DFT results

Cu<sub>2</sub>SiS<sub>3</sub> in No. 44 by MS1 (remark: doubtful: it includes the strain energy of another functional's geometry) → formation energy from the elements -0.39 eV atom⁻¹
GaAlAsSb in P3m1 by RPA@r²SCAN → formation energy from the elements -0.39 eV atom⁻¹